compound, symmetry, functional, mean distance from the I site to its first shell of neighbours [Å]
C6H4INO, "P2_1, No. 4", r2SCAN+D3(BJ), 2.095